First-principles data

MgCdZn2Te4 in P3m1 / DFT-PBEsol / harmonic mean of the directional hole effective masses 0.250 m_0 / Hill shear modulus 16.06 GPa / Young's modulus E in the Hill approximation 42.85 GPa / elastic tensor component C11 65.26 GPa / elastic tensor component C12 32.54 GPa
NaAg2PS4 in I-42m, tetragonal / DFT-HSE06 / harmonic mean of the directional hole effective masses 0.725 m_0
Al6AsSb5 in C2, monoclinic / DFT-PBEsol / harmonic mean of the directional hole effective masses 0.204 m_0 / Hill shear modulus 30.36 GPa / Young's modulus E in the Hill approximation 77.20 GPa / Poisson's ratio (Voigt–Reuss–Hill average) 0.271 / H_V (empirical estimate) 4.584 GPa
tin dichloride in C2/m, monoclinic, 2D sheet, 2 layers / DFT (LDA) / harmonic mean of the directional hole effective masses 2.148 m_0